DFT results

K2HgSiTe4 in I-42m; TASK; calculated maximum gap around the Fermi energy 1.582 eV; calculated ε(lowest unoccupied) − ε(highest occupied) 1.582 eV
Lu1 O6 Ra2 Sb1 in No. 225; DFT (r2SCAN); unit-cell edge length a 8.456 angstrom
Ba2 Bi2 In3 in No. 12, (100) facet, 11.5 Å thick film; DFT (r2SCAN); WF 3.27 eV
As2 Ba1 Sr1 Zn1 in No. 36, neutral arsenic-site vacancy (8-fold site), 30 atoms/cell; r2SCAN+D4; net spin magnetization integrated over the cell 1 μ_B; maximum spin magnetic moment on a single atom 0.113 μ_B